Simulation summary

According to DFT (PBE), Cu<sub>9</sub>InSnSb [#99] (in the Ag<sub>9</sub>InSnSb lattice) has a mean distance to the closest neighbouring atom of 2.644 Å and an average nearest-neighbor distance at the 12-coordinate Cu site of 2.945 Å.